Computed values

[r2SCAN molecular dynamics] disilicon dinitride oxide, knocked-on oxygen atom, sinoite structure, c < b < a, PKA bonded to 2 Si, 200-atom supercell, 0 K, recoil along [-0.25 0.08 -1], 75° from the direction to a bonded neighbor, impact parameter 0.5 Å with the Si atom 4.8 Å ahead, single trajectory, PKA energy 10.9 eV: final number of nitrogen vacancies (V_N) = 0.00, final number of oxygen vacancies (V_O) = 1, final number of silicon vacancies (V_Si) = 0.00, final N_int + N_off-site + N_antisite = 1, number of same-species replacements = 0.00, final distance of the primary recoil atom from its original lattice site = 2.2 Å
[r2SCAN molecular dynamics] silicon nitride, knocked-on nitrogen atom, beta-Si₃N₄, struck atom on a threefold rotation axis, 3 bonds to Si, box of 182 atoms at 0 K, initial kinetic energy 17.2 eV directed at approx. 3° to [0001], 87° from the vector to a bonded atom, N atom 2.9 Å ahead and 0.1 Å off the recoil line, single simulation: final number of nitrogen vacancies (V_N) = 1, final number of silicon vacancies (V_Si) = 0.00, final N_int + N_off-site + N_antisite = 2, number of same-species replacements = 1, final distance of the primary recoil atom from its original lattice site = 2.7 Å